Computed values

Within transition-state theory on ωB97M-V//r2SCAN+rVV10, the reaction O-H* + APTES → O-Si(OEt)2(C3H8N)* + EtOH (APTES = (3-aminopropyl)triethoxysilane) on methylated amorphous SiO$_{2}$ with 2.8 Si-CH$_{3}$/nm² and 1.4 OH/nm² (model of SiOCH) (lateral cell area 1.45 nm², under 10 Pa of gas) (remark: r2SCAN+rVV10 missed its lab check on sticking probabilities; one patch of a glass that a learned potential made; the slab may have a lower form) is found to have a common logarithm of the net per-site reaction rate in s⁻¹ at 150 °C, competition from other reactions ignored of -3.6, a common logarithm of the net per-site reaction rate in s⁻¹ at 250 °C, competition from other reactions ignored of -3.9, a common logarithm of the net per-site reaction rate in s⁻¹ at 350 °C, competition from other reactions ignored of -4.2 and a common logarithm of the net per-site reaction rate in s⁻¹ at 450 °C, competition from other reactions ignored of -4.4.
electron-impact ion-pair formation from gas-phase AlH$_{3}$(OH$_{2}$) giving AlH$_{2}$(OH$_{2}$)⁺ and H⁻ was studied in ωB97M-V//ωB97X-D3(BJ) (remark: not checked against measurements), where its thermochemical reaction threshold ΔE(0 K) equals 8.49 eV.
Within LAK on r2SCAN geometries, a Zn atom (bonded to 3 O; to 4 O without the defect; 2.56 Å from the defect) at an O vacancy holding one H (charge +1; as H on metal; the missing O was bonded to 1 Ga and 3 Zn; nearest metals Ga at 1.7 Å, Zn at 2.0 Å, Zn at 2.3 Å, Zn at 2.6 Å and Ga at 3.8 Å) in a-InGaZnO$_{4}$ (low density, 4.75 g/cc) (remark: such values missed their lab check; a learned potential made the glass) is found to have a C_Q(⁶⁷Zn) of 58.6 MHz.
Within r2SCAN+rVV10, a vacuum-separated HfO$_{2}$ (001) slab containing 6 cation layers and constructed from the monoclinic structure (space group P21/c) (bare surfaces) (remark: not checked against measurements; the k-mesh can miss a band edge) is found to have an electron affinity measured from the bulk E$_{C}$ to the mean of the two surface vacuum levels of 3.23 eV.
a shorted capacitor of polar (Pca21) Hf0.5Zr0.5O2 (001) between W(110) electrodes (8 cation planes thick, ordered alloy, bcc W strained to fit the film, abrupt single-domain model, polarization counted from cubic fluorite, with La in place of all the outermost cations and 1/2 O removed for each outermost cation at its top interface, polarized toward the top interface, planes counted from the interface that the polarization points away from) was studied in r2SCAN+rVV10 (remark: not checked against measurements), where its out-of-plane polar cation–anion displacement in cation layer 2 equals 0.27 Å, its out-of-plane polar cation–anion displacement in cation layer 3 equals 0.28 Å, its out-of-plane polar cation–anion displacement in cation layer 4 equals 0.29 Å, its out-of-plane polar cation–anion displacement in cation layer 5 equals 0.29 Å, its out-of-plane polar cation–anion displacement in cation layer 6 equals 0.28 Å and its out-of-plane polar cation–anion displacement in cation layer 7 equals 0.27 Å.
An ordered monolayer of the amine C4H11N (R-NH2 → RNH2*, R = butyl) on bare monoclinic ZrO2(-111) (4.51 molecules per nm², 2 per cell) was studied in optB88-vdW on rev-vdW-DF2 geometries (remark: this kind of calculation missed its lab check; such changes were mostly too negative), where its change in work function after coating, taken as the vacuum-level step with band bending neglected equals -2.52 eV.
Within r2SCAN+rVV10//rev-vdW-DF2, Rh(CH$_{2}$CHCH$_{2}$)$_{2}$* ⟶ Rh(CH$_{2}$CHCH$_{2}$)(CH$_{2}$CHCH)* + H* at the Si-terminated (011) facet of RhSi (MnP structure type, lattice constants b < a < c) (remark: the same calculation in rev-vdW-DF2 missed its lab check) is found to have an activation energy from the adsorbed reactant of 0.74 eV.
Within harmonic transition-state theory on RPBE//rev-vdW-DF2, the conversion of adsorbed Sc(C$_{2}$H$_{5}$)Cl$_{2}$ and adsorbed hydrogen into adsorbed ScCl$_{2}$ and adsorbed C$_{2}$H$_{6}$ on Al/Sc-terminated Al$_{3}$Sc(111) is found to have a common logarithm of the rate constant of the forward reaction in s⁻¹ per site, at 200 °C and unit coverages of 1.5, a common logarithm of the rate constant of the forward reaction in s⁻¹ per site, at 300 °C and unit coverages of 3.7, a common logarithm of the rate constant of the forward reaction in s⁻¹ per site, at 400 °C and unit coverages of 5.2 and a log10 of the backward rate constant in site⁻¹ s⁻¹ at 300 °C and unit coverages of 0.5.
The etch step (*Si)(*SiH)SiF2 + HCl(g) → (*SiH)SiClF2 + *SiH (HCl breaking the Si-Si back bond; once the site has reacted with 1 HF) on Si(110), with one H on each top Si atom (1.25 nm² cell) was studied in HSE06-D3(BJ)//r2SCAN+rVV10 with a CCSD(T) cluster correction (remark: not checked against measurements), where its pre-reaction adsorption energy (negative = favorable) equals -0.21 eV and its product energy minus the sum of the isolated reactant energies equals -1.52 eV.
SiH$_{2}$F(a) → SiHF(a) + H(a) on the Mo(321) facet was studied in RPBE//rev-vdW-DF2, where its activation energy from the adsorbed reactant equals 0.06 eV.
SiIN(CH$_{3}$)$_{2}$(ads) → N(CH$_{3}$)$_{2}$(ads) + SiI(ads) on NbSi$_{2}$(10$\bar{1}$2) with Si termination was studied in rev-vdW-DF2, where its nitrogen-silicon distance in the activated complex (bond being broken) equals 2.72 Å, its modulus of the imaginary harmonic frequency of the transition structure on a rigid slab equals 121 cm^-1, its q$_{Bader}$(ads) at the TS equals -0.90 e and its zero-point energy correction to the forward activation energy equals -0.05 eV.
Within r2SCAN+rVV10, one K atom on free-standing nanoporous graphene with a pore made by removing one carbon hexagon, its 6 rim atoms replaced by N (remark: not checked against measurements; the atom falls into the opening, which then holds it; leaving the opening costs more) is found to have a trans-sheet penetration energy barrier measured from the as-landed position of 0.00 eV.
Within r2SCAN+rVV10, one Li atom on suspended single-layer 1H-WSe$_{2}$ containing one W vacancy (adatom arriving from the upper side, at its relaxed position) is found to have a Li Bader charge of 0.89 e, an atomic moment of lithium by Hirshfeld analysis of 0.00 Bohr magnetons, a total magnetic moment of 1 Bohr magnetons and a nearest-neighbor Li–Se distance of 2.38 Å.
gaseous 1,3,5-C6H3F3 (name: 1,3,5-trifluorobenzene) was studied in CCSD(T)//ωB97X-D3(BJ), where its ionization energy without geometry relaxation equals 9.94 eV and its adiabatic ionization energy (AIE) equals 9.61 eV.
Within PBE0-D3(BJ)//ωB97X-D3(BJ), the gas-phase ion-pair formation e⁻ + GaMe3(PH3) → GaMe3⁻ + PH3⁺ + e⁻ (remark: not checked against measurements) is found to have a thermochemical reaction threshold ΔE(0 K) of 10.18 eV.
a neutral Zr atom interacting with a neutral Cs atom in vacuum (lowest-energy electronic state found) was studied in scalar-relativistic r2SCAN, where its relative energy E$_{rel}$ of the second-lowest vs. the lowest electronic configuration found at 2 Å equals 0.19 eV, its relative energy E$_{rel}$ of the second-lowest vs. the lowest electronic configuration found at 2.2 Å equals 0.14 eV, its relative energy E$_{rel}$ of the second-lowest vs. the lowest electronic configuration found at 2.4 Å equals 0.11 eV, its relative energy E$_{rel}$ of the second-lowest vs. the lowest electronic configuration found at 2.6 Å equals 0.04 eV, its relative energy E$_{rel}$ of the second-lowest vs. the lowest electronic configuration found at 2.8 Å equals 0.04 eV and its relative energy E$_{rel}$ of the second-lowest vs. the lowest electronic configuration found at 3 Å equals 0.04 eV.
the rupture of the Si–N linkage upon HF$_{2}$⁻ attack on Si(OH)$_{2}$F–NHSiH$_{3}$ (a molecular model of silicon nitride) in aqueous media (microsolvated by 3 extra waters, 1 mol/L etchant, associative route) was studied in DLPNO-CCSD(T)/CBS//B3LYP-D4 plus ωB97M-V/SMD solvation (remark: this method missed its lab check), where its relative Gibbs energy of the post-reaction complex (25 °C, separated reactants as zero) equals -42.3 kJ mol⁻¹.
Ag on C's site in 3C-SiC (space group F-43m) (charge +3, no free-carrier scattering) was studied in PBEsol (partly with r2SCAN force constants) + T-matrix and Boltzmann transport (remark: the same calculation in r2SCAN missed its lab check on dopants that give free carriers; the defect's scattering is probably a little low; from a small supercell, whose images affect the defect strongly), where its lattice thermal conductivity at 300 K for a defect concentration of 1 × 10¹⁷ cm⁻³ equals 478 W m⁻¹ K⁻¹, its phonon thermal conductivity at 300 K and a defect density of 1 × 10¹⁸ cm⁻³ equals 463 W m⁻¹ K⁻¹, its k$_{L}$ (300 K, defect conc. 1e19 cm⁻³) equals 382 W m⁻¹ K⁻¹ and its lattice thermal conductivity κ$_{L}$ (300 K, 1e20 defects/cm³) equals 173 W m⁻¹ K⁻¹.
Within PBEsol on HSE06 geometries, the model's 64 O atoms bonded to three Al in the amorphous Al2O3 in a stack of Al2O3 on cation-terminated In0.5Ga0.5As(001) (remark: atoms' shifts narrowly missed their lab check; one small model of the interface; the alloy is an ordered stand-in) is found to have a mean initial-state O 1s core-level shift (CLS), referenced to the average BE inside the a-Al$_{2}$O$_{3}$ of -0.03 eV, a min ΔE$_{B}$(O 1s, initial state) relative to the amorphous Al$_{2}$O$_{3}$ interior mean of -0.90 eV and a max. initial-state O 1s BE shift (vs. mean BE inside the a-Al$_{2}$O$_{3}$) of 0.88 eV.
Within RPBE on rescaled r2SCAN geometries, a free-standing [111] NW (diameter 0.98 nm) of Ta (space group Im$\bar{3}$m) (12 atoms per unit cell) (remark: not checked against measurements) is found to have an excess energy with respect to bulk at 0 K of 1.121 eV/atom and an effective surface energy γ$_{eff}$ at 0 K (excess energy per nominal area) of 2.39 J m-2.
Within r2SCAN+rVV10, P21/c ZrO$_{2}$ with 6.25% of the cations replaced by Al, charge-balanced by O vacancies at 1.56% site concentration (in-plane cell vectors of the polar phase's (001) plane scaled by +3% biaxial strain, own orientation of lowest energy, one special quasi-random Zr$_{30}$Al$_{2}$O$_{63}$ cell) (remark: not checked against measurements) is found to have a calculated energy band gap (counting any defect levels) of 4.18 eV.
Within r2SCAN+rVV10, one N2 molecule in CH$_{2}$-bridged OSG (SiCOH) with CH$_{2}$ at 25% of the bridging sites (modeled as Si$_{32}$C$_{16}$O$_{48}$H$_{32}$) (one cell's bottleneck, ring composition 12 Si, 3 C, 9 O, center 1.72 Å from the nearest unperturbed host atom, shortest guest–host distance 2.23 Å (N–H)) (remark: the glass is a bond-switching model) is found to have a jump length across the barrier of 7.7 Å, a net displacement of the most displaced host atom in the barrier-crossing event of 0.7 Å, a single-jump E$_{a}$ from the less stable side (coarser settings) of 0.36 eV and a diffusion barrier of that individual hop from its more stable site, with coarser settings of 0.47 eV.
Within rev-vdW-DF2 on r2SCAN+rVV10 geometries, single Cs atom on unsupported 1H-phase MoS$_{2}$ monolayer with a Mo vacancy and three of the S atoms bonded to it also missing, cut from the upper face (remark: the same calculation in r2SCAN+rVV10 missed its lab check) is found to have a binding energy at the most stable site, relative to the free atom (positive = bound) of 2.97 eV, an E$_{TS}$ − E$_{free}$ atom for penetration through the sheet of 2.13 eV, an energy of the lowest-energy site referenced to the adatom on the pristine sheet of -1.13 eV and a transition-state energy of through-layer migration, adatom on the pristine layer as reference of 3.97 eV.
gaseous LiCp (name: (cyclopentadienyl)lithium) was studied in ωB97M-V without VV10//ωB97X-D3(BJ), where its total dipole moment equals 3.87 D.